{"formula": "B1 F1 Mg2 N2", "sg": "R-3m", "xc": "r2SCAN+rVV10", "cell volume per atom [Å³ per atom]": 13.0}
{"formula": "N5 W1 Y3", "sg": "Pnma", "xc": "DFT (r2SCAN)", "calculated Eg [eV]": 1.61}